DFT results

## Sr$_{2}$PdPt in P4/mmm, #123
r2SCAN meta-GGA results
interband ε2 (3 eV): 7.2
interband ε2 (5 eV): 3.9

## Mg$_{8}$PdIn$_{2}$ in Immm, #71
r2SCAN meta-GGA results
interband ε2 (3 eV): 8.2
interband ε2 (5 eV): 2.1

## TaWIr$_{2}$ in Pmmm, #47
r2SCAN meta-GGA results
interband ε2 (0.5 eV): 20
interband ε2 (0.75 eV): 16
interband ε2 (1 eV): 12
interband ε2 (1.25 eV): 9.4
interband ε2 (1.5 eV): 13
interband ε2 (2 eV): 22

## TiTaB3 in Cmcm
r2SCAN meta-GGA results
interband ε2 (0.5 eV): 50
interband ε2 (0.75 eV): 40
interband ε2 (1 eV): 34
interband ε2 (1.25 eV): 32
interband ε2 (1.5 eV): 28
interband ε2 (2 eV): 20

## MgPd$_{2}$In in P4/mmm, #123
r2SCAN meta-GGA results
interband ε2 (3 eV): 5.7
interband ε2 (5 eV): 5.7

## BaIn2Sb2 in R-3m
r²SCAN+rVV10 results
interband ε2 (3 eV): 19
interband ε2 (5 eV): 7.2

## Eu$_{3}$Ag$_{2}$ in P4/mbm, #127
r2SCAN meta-GGA results
interband ε2 (0.5 eV): 60
interband ε2 (0.75 eV): 49
interband ε2 (1 eV): 31
interband ε2 (1.25 eV): 24
interband ε2 (1.5 eV): 19
interband ε2 (2 eV): 11

## AuBi$_{2}$ in Fm-3m, #225
r²SCAN+rVV10 results
interband ε2 (0.5 eV): 17
interband ε2 (0.75 eV): 28
interband ε2 (1 eV): 23
interband ε2 (1.25 eV): 14
interband ε2 (1.5 eV): 18
interband ε2 (2 eV): 44

## Zr2Ru in Cmcm
r2SCAN meta-GGA results
interband ε2 (0.5 eV): 54
interband ε2 (0.75 eV): 45
interband ε2 (1 eV): 35
interband ε2 (1.25 eV): 37
interband ε2 (1.5 eV): 38
interband ε2 (2 eV): 29

## BiPtTe in P3m1
r²SCAN+rVV10 results
interband ε2 (3 eV): 12
interband ε2 (5 eV): 6.9

## Ni$_{2}$RuZnC in P4/mmm, #123
r2SCAN meta-GGA results
interband ε2 (0.5 eV): 83
interband ε2 (0.75 eV): 34
interband ε2 (1 eV): 23
interband ε2 (1.25 eV): 39
interband ε2 (1.5 eV): 32
interband ε2 (2 eV): 24

## Y$_{2}$RhCu in P2$_{1}$/m, #11
r2SCAN meta-GGA results
interband ε2 (0.5 eV): 49
interband ε2 (0.75 eV): 34
interband ε2 (1 eV): 29
interband ε2 (1.25 eV): 27
interband ε2 (1.5 eV): 20
interband ε2 (2 eV): 18